{"compound": "Lu2SiGeS2", "space_group": "P-4m2, tetragonal", "method": "vdW-DF-cx", "remark": "doubtful: it includes the strain energy of another functional's geometry", "ΔE_mix vs. P4/nmm LuGeS and P4/nmm LuSiS [meV atom⁻¹]": 5.162}